First-principles data

We ran DFT-r2SCAN on SnHg2ZnTe4 (space group R3m) and found that its volume per atom is 28.1 Å³ per atom.

We ran DFT-HSE06 on RhCo5 (space group P-62m) (remark: doubtful: it relaxed to a cell whose proportions differ from the given one's by over 8%) and found that its volume per atom is 12.1 Å³ per atom.

We ran DFT-HSE06 on chalcopyrite ZnSiP2 (space group I-42d) (+0.8% biaxial strain in the (001) plane) and found that its volume per atom is 19.3 Å³ per atom.

We ran MACE-MPA-0 (machine-learned potential) on Au4InSb3 (space group Cmmm) and found that its volume per atom is 23.9 Å³ per atom.

We ran optPBE-vdW on Ti6NiAl (space group Pm-3) (-1% biaxial strain in the (001) plane) and found that its volume per atom is 15.7 Å³ per atom.

We ran PET-OMat-S (machine-learned potential) on PdIrNi2Ge2 (space group P-6m2) and found that its volume per atom is 13.7 Å³ per atom.

When ZnHg2SSe2 (space group Cmc21) is calculated with DFT-r2SCAN, the volume per atom is 25.9 Å³ per atom.

We ran DFT-r2SCAN on orthorhombic ZnSiN2 (space group Pna21) and found that its volume per atom is 10.3 Å³ per atom.

We ran DFT-r2SCAN on RuPtGe2Si2 (space group R-3m) and found that its volume per atom is 16.4 Å³ per atom.

When Ga2Al4P3As3 (space group Cm) is calculated with MACE-MPA-0 (machine-learned potential), the volume per atom is 22.0 Å³ per atom.

We ran SevenNet-0+D3(BJ) (machine-learned potential) on SnP2O6F2 (space group P-3) and found that its volume per atom is 14.0 Å³ per atom.

When Cu7Sn (space group Fm-3m) is calculated with DFT-r2SCAN, the volume per atom is 12.8 Å³ per atom.